Simulation summary

Compound  Space group  System  Theory  Remark  Result
W2CoNi  Pmm2  -  HSE06  -  calculated E_gap 0.00 eV
AlGa3P2Sb2  C2  -2% biaxial strain in the (100) plane  r2SCAN  without LO-TO splitting  highest optical phonon frequency at Γ 434 cm⁻¹
orthorhombic ordered GaAs0.75Sb0.25  Amm2  -  PET-MAD-S 1.6 (machine-learned potential)  -  κl,avg (300 K) 24.61 W m-1 K-1; directionally averaged lattice thermal conductivity at 300 K without isotope scattering 25.10 W m-1 K-1
tetragonal RbK3In4Pb2Sn2  I4mm  -  MACE-MPA-0 (machine-learned potential)  -  E_f -0.22 eV/atom
rhombohedral Ta2Ni3Rh  R-3m  -  HSE06  without LO-TO splitting  highest optical phonon frequency at Γ 399 cm⁻¹
hexagonal CeHI2  P63/mmc  -  rVV10  -  ρ 5.628 g/cm^3; avg. NN distance rNN 2.836 Å; unit cell dimension a 4.173 Å; lattice constant c 15.45 Å; average distance from the Ce site to its 3 nearest neighbors 2.409 Å
fluorite-type PtAl2  -  ε_[111] = -2.4%, uniaxial  SevenNet-l3i5 (machine-learned potential)  without LO-TO splitting  highest optical phonon frequency at Γ 241 cm⁻¹
tetragonal HfTiMnAu  P4mm  -  r2SCAN+rVV10  -  E_f -0.31 eV/atom
orthorhombic InGa2AlAs4  Pmm2  biaxially strained by +0.8% in the (100) plane  HSE06  -  longest In–X distance (X = first-shell neighbor) 2.621 Å; strain component in the direction normal to (100) -0.442 %
ScBiSe  I4/mmm  -  HSE12s  doubtful: the k-mesh, or the interpolation on it, may be too coarse  density of states within about 0.2 eV of the Fermi energy 0.050 states/eV per atom
TlLiCa3O4  Cm  -  PBEsol  without LO-TO splitting  highest optical phonon frequency at Γ 535 cm⁻¹
2H-MoTe2  P63/mmc  -3% biaxial strain in (0001), no Poisson relaxation  r2SCAN+rVV10  -  avg. NN distance rNN 2.703 Å; d_min(Te–first shell) 2.703 Å; longest Te–X distance (X = first-shell neighbor) 2.703 Å